Computed values

Task: estimate the DFT-r2SCAN result for Mo solute at the Σ7(321)[1̄11] STGB of fcc Rh (solute swapped for a Rh atom 0.5 Å from the plane of the boundary, one per 0.81 nm² of boundary area) (remark: this method missed its lab check).
Answer: E_seg vs. substitutional solute in bulk Rh (E_seg < 0: segregation favored) 0.08 eV

Q: What does DFT-r2SCAN give for aluminum at the coincidence-lattice interface of rhodium (111) with the (0001) face of β-phase Si₃N₄ (substituting for Rh 3.3 Å from the interface plane, one solute atom per 1.56 nm², matched at 25:3 surface cells, rotated by 30°, Si₃N₄ strained by 2% and 2%) (remark: not checked against measurements; an idealized interface, with no sites tried inside the Si3N4)?
A: The E_seg vs. substitutional solute in bulk Rh (E_seg < 0: segregation favored) is -0.26 eV.